| crystal | symmetry | system | method | result |
|---|---|---|---|---|
| ZnInGaTe<sub>4</sub> | I-4, No. 82 | hole-type charge carriers | HSE06 + SOC | thermopower at 900 K for a doping level of 1e+18 cm⁻³ 630 μV K⁻¹; thermopower at 900 K for a doping level of 1e+19 cm⁻³ 434 μV K⁻¹; thermopower at 900 K for a doping level of 1e+20 cm⁻³ 248 μV K⁻¹; thermopower at 900 K for a doping level of 1e+21 cm⁻³ 97 μV K⁻¹ |
| Hg<sub>2</sub>ZnS<sub>3</sub> | P3m1, No. 156 | mobile electrons | HSE06 + SOC | thermopower at 900 K for a doping level of 1e+18 cm⁻³ -361 μV K⁻¹; thermopower at 900 K for a doping level of 1e+19 cm⁻³ -181 μV K⁻¹; thermopower at 900 K for a doping level of 1e+20 cm⁻³ -64 μV K⁻¹ |